DFT results

Calculations on CdCuBi4S8 [C2/m] with MACE-MPA-0 (machine-learned potential) (remark: doubtful: the cell and its end members may not have kept one structure) yield an energy of mixing ΔE_mix (reference states: CuBi2S4 and CdBi2S4, both in space group C2/m) of 6.721 meV per atom.